First-principles data

CCSD(T)//ωB97X-D3(BJ) gives the gas-phase dissociative ionization e⁻ + nPr → C2H4⁺ + CH3 + 2 e⁻ (parent molecule: propyl radical) (remark: not checked against measurements) a thermochemical threshold E_th(0 K) of 11.41 eV.

PBE0-D3(BJ)//ωB97X-D3(BJ) gives dissociative ionization of gaseous MgF(NH2) into Mg(NH2) + F⁺ + 2 e⁻ by electron impact (remark: not checked against measurements) a thermochemical threshold E_th(0 K) of 23.26 eV.

B2GP-PLYP-D3(BJ)//ωB97X-D3(BJ) predicts that dissociative electron attachment to gas-phase MnH(CO)2 yielding H⁻ and Mn(CO)2 (remark: not checked against measurements; a ground state's spin is unsure; spin-contaminated) has a thermochemical threshold E_th(0 K) of 1.52 eV.

PBE0-D3(BJ)//ωB97X-D3(BJ) gives the gas-phase dissociative electron attachment e⁻ + MoO2Cl2(NHMe2) → MoO2Cl2⁻ + HNMe2 (remark: not checked against measurements) a thermochemical threshold E_th(0 K) of -1.68 eV.

PBE0-D3(BJ)//ωB97X-D3(BJ) gives the gas-phase dissociative electron attachment e⁻ + Ti(NMe2)(OH)3 → Ti(OH)3 + NMe2⁻ (remark: not checked against measurements) a thermochemical threshold E_th(0 K) of 2.52 eV.

ωB97M-V//ωB97X-D3(BJ) gives the gas-phase dissociative electron attachment e⁻ + RhCp(CO)(NMe3) → RhCp(CO)⁻ + NMe3 (remark: not checked against measurements) a thermochemical threshold E_th(0 K) of -0.02 eV.

ωB97M-V//ωB97X-D3(BJ) predicts that the gas-phase dissociative ionization e⁻ + GeMeF2 → GeF2 + CH3⁺ + 2 e⁻ (remark: not checked against measurements) has a thermochemical threshold E_th(0 K) of 10.68 eV.

B2GP-PLYP-D3(BJ)//ωB97X-D3(BJ) predicts that the electron-induced cleavage of a free PtBr(CO) molecule into neutral PtBr, the CO⁺ fragment ion and 2 outgoing electrons (remark: not checked against measurements) has a thermochemical threshold E_th(0 K) of 16.71 eV.

CCSD(T)//ωB97X-D3(BJ) gives the gas-phase ion-pair formation e⁻ + InH3(NCMe) → InH2(NCMe)⁺ + H⁻ + e⁻ (NCMe: acetonitrile) (remark: not checked against measurements) a thermochemical threshold E_th(0 K) of 7.79 eV.

PBE0-D3(BJ)//ωB97X-D3(BJ) gives the H-loss channel forming AlH(PH3)⁻ in DEA to gaseous AlH2(PH3) (remark: not checked against measurements) a thermochemical threshold E_th(0 K) of 1.97 eV.

B2GP-PLYP-D3(BJ)//ωB97X-D3(BJ) gives the gas-phase dissociative electron attachment e⁻ + Hf(NH2)(NMe2)2 → Hf(NH2)(NMe2)⁻ + NMe2 (remark: not checked against measurements) a thermochemical threshold E_th(0 K) of 3.80 eV.

PBE0-D3(BJ)//ωB97X-D3(BJ) predicts that the SH⁻ + TeH fragmentation channel in DEA to gaseous TeH(SH) (remark: not checked against measurements) has a thermochemical threshold E_th(0 K) of -0.03 eV.

ωB97M-V//ωB97X-D3(BJ) predicts that the gas-phase dissociative electron attachment e⁻ + Hf(NMe2)(OEt) → Hf(NMe2) + OEt⁻ (remark: not checked against measurements) has a thermochemical threshold E_th(0 K) of 3.53 eV.

ωB97M-V//ωB97X-D3(BJ) predicts that the gas-phase dissociative electron attachment e⁻ + SiFCl2 → SiCl2 + F⁻ (remark: not checked against measurements) has a thermochemical threshold E_th(0 K) of 1.13 eV.

r²SCAN-D4//ωB97X-D3(BJ) gives the gas-phase ion-pair formation e⁻ + Ge(SiCl3)Cl3 → Ge(SiCl3)Cl2⁺ + Cl⁻ + e⁻ (remark: not checked against measurements) a thermochemical threshold E_th(0 K) of 7.99 eV.

PBE0-D3(BJ)//ωB97X-D3(BJ) predicts that the F-loss channel forming GaO⁻ in DEA to gaseous GaOF (remark: not checked against measurements) has a thermochemical threshold E_th(0 K) of 2.10 eV.

ωB97M-V//ωB97X-D3(BJ) gives the gas-phase DI channel e⁻ + GeH3(NH2) → 2e⁻ + GeH2(NH2)⁺ + H (remark: not checked against measurements) a thermochemical threshold E_th(0 K) of 10.21 eV.

B2GP-PLYP-D3(BJ)//ωB97X-D3(BJ) predicts that the gas-phase dissociative electron attachment e⁻ + SiHCl2Br → SiCl2Br⁻ + H (remark: not checked against measurements) has a thermochemical threshold E_th(0 K) of 0.82 eV.

B2GP-PLYP-D3(BJ)//ωB97X-D3(BJ) predicts that fragmentation of a free AlBr molecule into atomic aluminum and the Br⁻ anion upon electron capture (remark: not checked against measurements) has a thermochemical threshold E_th(0 K) of 1.25 eV.

r²SCAN-D4//ωB97X-D3(BJ) predicts that the gas-phase dissociative electron attachment e⁻ + CrO2(NH2)2 → CrO2(NH2)⁻ + NH2 (remark: not checked against measurements; the double hybrid and the other functionals disagree; a structure keeps a stray imaginary mode) has a thermochemical threshold E_th(0 K) of 1.08 eV.

PBE0-D3(BJ)//ωB97X-D3(BJ) predicts that the gas-phase dissociative ionization e⁻ + MgMeCl → MgCl⁺ + CH3 + 2 e⁻ (remark: not checked against measurements) has a thermochemical threshold E_th(0 K) of 10.41 eV.

ωB97M-V//ωB97X-D3(BJ) predicts that the gas-phase ion-pair formation e⁻ + PH2(NMe2) → PH2⁻ + NMe2⁺ + e⁻ (remark: not checked against measurements; a ground state's spin is unsure; the ion is taken intact, though it has a lower isomer) has a thermochemical threshold E_th(0 K) of 10.42 eV.

r²SCAN-D4//ωB97X-D3(BJ) predicts that the gas-phase dissociative ionization e⁻ + ZrCpBr3 → ZrCpBr2 + Br⁺ + 2 e⁻ (remark: not checked against measurements) has a thermochemical threshold E_th(0 K) of 15.89 eV.

PBE0-D3(BJ)//ωB97X-D3(BJ) predicts that the gas-phase dissociative ionization e⁻ + Nb(NtBu)F3 → NbF3⁺ + NtBu + 2 e⁻ (remark: not checked against measurements) has a thermochemical threshold E_th(0 K) of 13.86 eV.